| compound | symmetry | case | measured | theory | remark | result |
|---|---|---|---|---|---|---|
| monoclinic lutetium tungsten oxide (LuWO<sub>4</sub>) | P2/c | - | - | r²SCAN+U | - | magnetic moment 0.00 μB per atom |
| Ruddlesden–Popper Sr<sub>3</sub>Ti<sub>2</sub>O<sub>7</sub> | - | - | - | HSE06 | - | calculated least direct gap 3.76 eV; density 5.08 g/cm³; energy above competing phases -2 meV/atom |
| orthorhombic erbium cobalt silicide (ErCoSi<sub>2</sub>) | Cmcm | - | - | r2SCAN | - | volume 15.7 Å³ per atom |
| monoclinic Nb<sub>6</sub>C<sub>5</sub>(131) | C2/m | - | - | RPBE | - | adsorption energy of O by RPBE -0.964 eV |
| CuGa3As2Se2 | P-4m2 | - | - | r²SCANh | - | calculated band gap 0.93 eV |
| monoclinic Cu<sub>16</sub>Hg<sub>7</sub>MnGe<sub>8</sub>S<sub>32</sub> | Cm | - | - | r2SCAN | - | density 5.35 g/cm³; energy above competing phases 3 meV/atom; cohesive energy 3.44 eV/atom |
| monoclinic Cu<sub>2</sub>HgSiSeS<sub>3</sub> | Cm | - | - | r2SCAN | - | electronic permittivity by r2SCAN 8.63 |
| CaBiTaO5 | Pbca | (001) surface | - | r2SCAN | - | surface energy 0.68 J/m² |
| tetragonal mercury tin arsenide (HgSnAs<sub>2</sub>) | I-42d | (100) facet | - | RPBE | - | surface energy 0.22 J/m² |
| rhombohedral zirconium oxide (Zr<sub>3</sub>O<sub>2</sub>) | R-3c | (0001) facet | - | PBEsol | - | surface energy 1.78 J/m² |
| orthorhombic Mn-Fe-Ga compound Mn<sub>3</sub>Fe<sub>3</sub>Ga<sub>2</sub>(112) | Pmmm | - | - | r2SCAN | - | adsorption energy of COOH by r2SCAN -1.53 eV; adsorption energy of HCOO by r2SCAN -2.27 eV; adsorption energy of COOH less that of HCOO by r2SCAN 0.736 eV |
| triclinic Sr<sub>24</sub>Hf<sub>6</sub>O<sub>35</sub>Te(1-10) | P1 | - | - | r2SCAN | perhaps lowered by a distortion | surface energy 0.76 J/m² |
| tetragonal Cr-Ni-Sn compound CrNi<sub>6</sub>Sn | P4/mmm | - | - | r2SCAN | - | bulk modulus 191 GPa |
| rhombohedral Ir-Pt compound IrPt(0001) | R-3m | - | - | r2SCAN | - | work function 5.48 eV |
| orthorhombic barium aluminum antimonide (Ba<sub>3</sub>AlSb<sub>3</sub>) | Cmce | - | density 4.998 g/cm³ (orthorhombic, calculated from the unit cell, X-ray diffraction) | r2SCAN | - | density 4.87 g/cm³; energy above competing phases -38 meV/atom; cohesive energy 3.62 eV/atom |
| monoclinic Ga<sub>2</sub>Sb<sub>2</sub>Te<sub>5</sub> | C2/m | - | - | rev-vdW-DF2 | - | magnetic moment 0.00 μB per atom |